With r2SCAN+rVV10, we obtain for ordered WTe1.5Se0.5 (space group #2) a density of 9.05 g/cm^3, a formation energy with respect to competing phases of 12 meV atom⁻¹, a crystal binding energy relative to isolated atoms of 4.73 eV/atom and a density of states at the Fermi level of 0.17 per eV per atom.
Calculations on Ni5O6 (space group #12) with r2SCAN+U yield a density of 5.76 g/cm^3.
Calculations on AcHfF7 (space group R3) with r2SCAN yield a density of 7.63 g/cm^3, a formation energy with respect to competing phases of 45 meV atom⁻¹ and a crystal binding energy relative to isolated atoms of 6.04 eV/atom.
With PBE, we obtain for CrCoB (space group #46) a density of 7.54 g/cm^3, a crystal binding energy relative to isolated atoms of 5.41 eV/atom and a density of states at the Fermi level of 0.94 per eV per atom.